Zr<sub>8</sub>Sn<sub>4</sub>CN<sub>3</sub> in P-3m1; PBEsol; bulk modulus B 149 GPa
BaCoO<sub>2</sub> in P3<sub>1</sub>21; r2SCAN; maximum local magnetic moment 2.22 μ_B; volume magnetization μ<sub>0M</sub> 0.00 T; min(E<sub>non</sub>-FM) − E<sub>FM</sub> -125 meV per magnetic atom
NdMo<sub>6</sub>Te<sub>8</sub> in R-3, compare: mixture; RPBE (remark: 4f levels left out); volume calculated with the RPBE functional 26.07 Å3/atom; RPBE formation energy -0.352 eV per atom
ScZrN<sub>2</sub> in P4/mmm; PBEsol; intrinsic resistivity at 300 K 9.6 micro-ohm cm
Th5Ge4Se in Immm, (105) surface; r2SCAN; E<sub>surf</sub> 0.91 J m⁻²
ordered Zr<sub>0.5</sub>Ti<sub>1.5</sub>As in I4mm; r2SCAN+rVV10; average volume per atom 16.7 Å3/atom
Y<sub>4</sub>GeTe<sub>3</sub> in Cmmm; r2SCAN, intrinsic part, bands filled at 300 K; r2SCAN spin Hall conductivity with spin polarization parallel to the spin current 19 ħ/e S/cm; σ<sub>SH</sub> (r2SCAN) -30 ħ/e S/cm
CaAl<sub>2</sub>O<sub>4</sub> in P2<sub>1</sub>; r2SCANh; calculated E<sub>g</sub>^dir 5.97 eV; ρ 2.96 g cm⁻³; decomposition energy (negative if stable) 18 meV per atom [experiment: CaAl2O4 (P21/c): density = 2.98 g/cm³]
BaSi6ON8 in Imm2; r2SCAN; magnetic moment per atom 0.00 μ_B/atom
Cu<sub>13</sub>Al<sub>3</sub> in Amm2; r2SCAN; shear modulus of elasticity 48 GPa; elastic modulus (E) 130 GPa
Ho<sub>3</sub>Pt<sub>4</sub> in R-3; r2SCAN; bulk modulus B 128 GPa
Ca2Ge3O8 in C2/m; DD-r2SCANH with spin-orbit coupling; calculated band-gap energy 6.55 eV